Within DFT (r2SCAN), Ir₄LaGe₂ (space group P4₂/mnm, #136) is found to have an absolute value of the nuclear quadrupole coupling constant of iridium of 196 MHz and a highest Ir NQR frequency of 98.3 MHz.
Within DFT (r2SCAN), AuCuTe₂Se₂ (space group P2/c, #13) is found to have an absolute value of the nuclear quadrupole coupling constant of gold of 287 MHz and a highest Au NQR frequency of 145 MHz.
Ti2NbIr (space group Ama2) was studied in DFT (r2SCAN), where its absolute value of the nuclear quadrupole coupling constant of iridium equals 57.6 MHz and its highest Ir NQR frequency equals 32.6 MHz.
Hg₂NaF₅ (space group Cmcm, #63) was studied in DFT (r2SCAN), where its absolute value of the nuclear quadrupole coupling constant of mercury equals 90.8 MHz and its highest Hg NQR frequency equals 47.9 MHz.
Within r2SCAN+rVV10, AuKI₆ (space group P1̄, #2) is found to have an absolute value of the nuclear quadrupole coupling constant of gold of 177 MHz and a highest Au NQR frequency of 91.7 MHz.
YRh2IrC (space group P4/mmm) was studied in DFT (r2SCAN), where its absolute value of the nuclear quadrupole coupling constant of iridium equals 240 MHz and its highest Ir NQR frequency equals 120 MHz.
TiMnIrAl (space group I-4m2) was studied in DFT (r2SCAN), where its absolute value of the nuclear quadrupole coupling constant of manganese equals 0.280 MHz, its highest Mn NQR frequency equals 0.084 MHz, its V_zz at the Ir nucleus equals -0.91 ×10²¹ V/m², its electric field gradient asymmetry η at the iridium nucleus equals 0.00, its absolute value of the nuclear quadrupole coupling constant of iridium equals 17.9 MHz and its highest Ir NQR frequency equals 8.97 MHz.
Within DFT (r2SCAN), OsGaO₄ (space group I4₁md, #109) is found to have an absolute value of the nuclear quadrupole coupling constant of osmium of 207 MHz and a highest Os NQR frequency of 114 MHz.
Within r2SCAN+rVV10, KHgPS4 (space group P21/m) is found to have an absolute value of the nuclear quadrupole coupling constant of mercury of 268 MHz and a highest Hg NQR frequency of 144 MHz.
Ga₃In₄AuBa₂ (space group P4̄m2, #115) was studied in DFT (r2SCAN), where its absolute value of the nuclear quadrupole coupling constant of gold equals 143 MHz and its highest Au NQR frequency equals 71.5 MHz.
Within DFT (r2SCAN), Ti3Ir2Au3 (space group P-62m) is found to have an absolute value of the nuclear quadrupole coupling constant of iridium of 77.2 MHz, a highest Ir NQR frequency of 38.6 MHz, a V_zz at the Au nucleus of 19.7 ×10²¹ V/m², an electric field gradient asymmetry η at the gold nucleus of 0.41, an absolute value of the nuclear quadrupole coupling constant of gold of 260 MHz and a highest Au NQR frequency of 134 MHz.
AuSrGe₃ (space group I4mm, #107) was studied in DFT (r2SCAN), where its absolute value of the nuclear quadrupole coupling constant of gold equals 85.0 MHz and its highest Au NQR frequency equals 42.5 MHz.
In₂AuLa (space group I4/mmm, #139) was studied in DFT (r2SCAN), where its absolute value of the nuclear quadrupole coupling constant of gold equals 38.1 MHz and its highest Au NQR frequency equals 19.1 MHz.
IrCoSi (space group Pnma, #62) was studied in DFT (r2SCAN), where its absolute value of the nuclear quadrupole coupling constant of iridium equals 163 MHz and its highest Ir NQR frequency equals 84.3 MHz.
Within DFT (r2SCAN), InIrBa (space group C2/m, #12) is found to have an absolute value of the nuclear quadrupole coupling constant of iridium of 328 MHz and a highest Ir NQR frequency of 167 MHz.
IrAuIn3 (space group P2) was studied in DFT (r2SCAN), where its absolute value of the nuclear quadrupole coupling constant of gold equals 380 MHz and its highest Au NQR frequency equals 196 MHz.